At the r2SCAN level, Hg1 O5 Tl1 V1 (space group C2/c) shows an avg. Bader charge (Tl) of 1.76 e, an avg. Bader charge (Hg) of 1.14 e, an avg. Bader charge (V) of 2.25 e and an avg. Bader charge (O) of -1.03 e.
According to r²SCAN+rVV10, C₅H₁₆ClN₂O₄PPd (space group P-1) has a 3p-projected electron count per Cl site in the occupied bands of 5.5 and a VBM-referenced center of mass of the occupied Cl 3p partial DOS of -2.33 eV.
At the r2SCAN level, Ge2 La1 Mg2 (space group P4/mmm) shows an ε2^inter(0.5 eV) of 32, an ε2^inter(0.75 eV) of 23, an ε2^inter(1 eV) of 16, an ε2^inter(1.25 eV) of 16, an ε2^inter(1.5 eV) of 17 and an ε2^inter(2 eV) of 24.
According to r2SCAN, In2 Pd5 Sn1 (space group I4/mmm) has an ε2^inter(0.5 eV) of 75, an ε2^inter(0.75 eV) of 32, an ε2^inter(1 eV) of 15, an ε2^inter(1.25 eV) of 10, an ε2^inter(1.5 eV) of 8.7 and an ε2^inter(2 eV) of 7.7.
At the r2SCAN level, O6 Pd1 Pt1 Te1 (space group P-31c) shows an average spin moment ms per Pd site including the moments it induces of 1.89 μB.
According to r²SCAN+rVV10, Rb5US5 (space group C2/m) has an electron effective mass along the b axis of 2.4 m_e.
According to r2SCAN, TbOsB4 (space group Pbam) has a plasma frequency ωp of 2.97 eV, a vF,rms of 5.01 ×10⁵ m/s, a ρ·λ of 29.8 ×10⁻¹⁶ Ω m², a smallest principal plasma frequency of 2.66 eV, a highest plasma frequency ωp in any direction of 3.12 eV and a resistivity–mean free path product along the best axis of 25.8 ×10⁻¹⁶ Ω m².
According to r²SCAN+rVV10, I2 Nb1 Se2 (space group C2/m) has a me* of 1.40 m_e.
According to r2SCAN, H2 Tb1 (space group Fm-3m) has a CIELAB lightness of 52, a color coordinate a* of -10, a CIELAB yellow-blue coordinate b* of -15 and a C* of 18.
At the r2SCAN level, B1 In2 Ir2 (space group Immm) shows a ⟨V_Bader⟩(Ir) of 19.6 Å^3, a ⟨V_Bader⟩(In) of 16.4 Å^3 and a ⟨V_Bader⟩(B) of 7.7 Å^3.
At the r2SCAN level, In6 La1 Pd1 (space group P4/mmm) shows a closest In–In contact distance of 2.69 Å, a shortest Pd–In distance of 2.79 Å and a shortest La–In distance of 3.59 Å.
At the r2SCAN level, Ag1 Al1 O8 Si3 (space group P-1) shows an effective electron mass at 11° to the [1−10] direction of 0.52 m_e, an effective electron mass at 10° to the [111] direction of 0.55 m_e and an effective mass mn* for electrons 19° away from the c axis of 0.59 m_e.
According to r²SCAN+U shifted to the HSE06 gap, Mn1 O11 P3 Sr2 (space group P2₁/c) has a refractive index for 589 nm light polarised at an angle of 3° to the a-axis of 1.68, a real part of the refractive index for E ∥ b at 589 nm of 1.74 and a 589 nm index of refraction with vibration direction nearly normal to (001) of 1.79.
According to HSE06, Mn3VCl8 (space group R-3m) has a max abs(m) in Mn atomic spheres of 4.49 μB and a max abs(m) in V atomic spheres of 2.50 μB.
At the r2SCAN level, Cu2 F8 Zn1 (space group P4/mcc) shows a ⟨V_Bader⟩(Zn) of 8.3 Å^3, a ⟨V_Bader⟩(Cu) of 8.8 Å^3 and a ⟨V_Bader⟩(F) of 12.6 Å^3.
At the r²SCAN+rVV10 level, Na₄CP₂O₇·2H₂O (space group P-4) shows an enthalpy of formation of -1.78 eV/atom.
At the r2SCAN level, Co3 Mn1 (space group Immm) shows an electric field gradient Vzz at Mn of -0.66 ×10²¹ V/m², a quadrupole asymmetry parameter for manganese of 0.24, a Mn NQCC (absolute value) of 5.28 MHz and a highest Mn NQR frequency of 1.57 MHz.
At the r2SCAN level, Bi5Os2O12 (space group C2/m) shows a me* of 13.00 m_e.
At the r²SCAN+rVV10 level, Br12 In1 Rb4 Sb1 (space group P4/mmm) shows a shortest Sb–Br distance of 2.57 Å, a shortest In–Br distance of 2.67 Å and a shortest Rb–Br distance of 3.56 Å.
At the r2SCAN level, Pt9 Sb1 Sn2 (space group P4/mmm) shows a DOS at the Fermi level of 0.28 per eV per atom.
According to r2SCAN, CsCmO3 (space group Pm-3m) has an intensity reflection coefficient at 450 nm of 4 %, an intensity reflection coefficient at 550 nm of 35 %, an intensity reflection coefficient at 633 nm of 55 % and an intensity reflection coefficient at 650 nm of 56 %.
At the r²SCAN shifted to the HSE06 gap level, O11 Te4 Y2 (space group C2/c) shows a long-wavelength refractive index of 2.08, a high-frequency dielectric constant ε∞ of 4.32, a RI at 589 nm of 2.13, a Δn(λ → ∞) of 0.234, a birefringence (λ = 589 nm) of 0.261 and an Abbe number Vd of 27.
At the r2SCAN level, Co5 Fe1 In4 (space group P4/mmm) shows a wavelength at the reflectance minimum of 660 nm and a reflectivity at the dip of 49 %.
According to HSE06, Cr1 Np2 S6 (space group P2₁/c) has a theoretical bandgap of 0.00 eV.
According to r2SCAN, Ag1 S4 Ti1 Zr1 (space group Imm2) has a modulus of rigidity of 23.5 GPa, an elastic modulus of 64.1 GPa, a Poisson's coefficient ν of 0.36, a calculated density of 4.27 g/cm³, a bulk modulus (K) of 77.8 GPa and a universal anisotropy index A^U of 0.47.
At the r²SCAN shifted to the HSE06 gap level, Ag3PO4 (space group I-42m) shows a long-wavelength refractive index of 1.91, a high-frequency dielectric constant ε∞ of 3.65, a RI at 589 nm of 1.99, a Δn(λ → ∞) of 0.004, a birefringence (λ = 589 nm) of 0.012 and a threshold energy for direct absorption of 1 per micrometer of 2.39 eV. In the lab, Ag3PO4 (cubic, H2_1 type) shows a refractive index of 1.975 (at 589 nm).
According to r²SCAN+U+rVV10, C₄H₈O₈V (space group Aea2) has a theoretical smallest valence-to-conduction band separation at the same k-point of 2.77 eV.
According to r²SCAN+rVV10, Bi5 La2 Sn1 (space group Cmmm) has an atomic volume of 30.3 Å3/atom.
At the r2SCAN level, Fe9 Nb1 W2 (space group R-3m) shows a magnitude of the Nb spin magnetic moment with spin-orbit coupling of 0.56 μB and a total spin magnetic moment with spin-orbit coupling of 20.82 μB per formula unit.
At the r2SCAN level, Ca1 Mg2 Y3 (space group P4/mmm) shows a maximum local spin magnetic moment μ_spin within a sphere of 0.16 μB.
At the r2SCAN level, Ca4 Sc1 Se8 Y3 (space group R-3m) shows a shortest Sc–Se distance of 2.83 Å, a shortest Y–Se distance of 2.88 Å and a shortest Ca–Se distance of 2.91 Å.
At the r²SCAN shifted to the HSE06 gap level, F6 Fr1 Re1 (space group R-3m) shows a long-wavelength refractive index of 1.55, a high-frequency dielectric constant ε∞ of 2.40, a RI at 589 nm of 1.46, a Δn(λ → ∞) of 0.023, a birefringence (λ = 589 nm) of 0.159 and a threshold energy for direct absorption of 1 per micrometer of 1.99 eV.